Computed values

When La₃NiGaS₇ in P6₃ is calculated with r2SCAN meta-GGA, the vibrational contribution to the free energy at 50 K is 34 meV/atom, the vibrational contribution to the free energy at 100 K is 31 meV/atom, the vibrational contribution to the free energy at 200 K is 13 meV/atom, the vibrational contribution to the free energy at 298 K is -15 meV/atom, the vibrational contribution to the free energy at 600 K is -144 meV/atom and the vibrational contribution to the free energy at 1000 K is -374 meV/atom.